Calculations on AlAg2IO6 (Fm-3m) with r²SCAN+rVV10 yield a bulk modulus B of 184 GPa.

Calculations on MgIr2Zn5 (Amm2) with r²SCAN yield a bulk modulus B of 143 GPa.

Calculations on Pt2SiAs (P21/m) with r²SCAN yield a bulk modulus B of 153 GPa.

Calculations on Ga2O3 (Im-3m) with r²SCAN yield a bulk modulus B of 155 GPa. Measurements on Ga2O3 (β, C2/m) find a bulk modulus of 185 GPa (Voigt average from measured single-crystal stiffnesses).

With r²SCAN, we obtain for Be3As2 (Ia-3) a bulk modulus B of 84 GPa.

With r²SCAN, we obtain for CrTa15C16 (Im-3m) a bulk modulus B of 332 GPa.

With r²SCAN, we obtain for Ti4RhN3 (R-3m) a bulk modulus B of 253 GPa.

Calculations on Ba3B16O8 (C2) with r²SCAN yield a bulk modulus B of 149 GPa.